- Zn3Zr2Si [#25]: PBEsol (remark: without LO-TO splitting) highest optical phonon frequency at Γ 352 cm^-1